Computed values

compound & space group & theory & result \\
\hline
BeO5Si2 & No. 39 & r2SCAN+rVV10 & bulk modulus 72 GPa \\
ordered Li3Se0.5S1.5 & No. 148 & r2SCAN & energy of formation -1.3 eV per atom \\
BaN2O4Zr3 & No. 8 & r2SCAN & density 4.75 g/cm³; cohesive energy 6.83 eV/atom \\
S5Sb2Si & No. 2 & r2SCAN+rVV10 & density 3.14 g/cm³; energy above competing phases 53 meV/atom; cohesive energy 3.65 eV/atom \\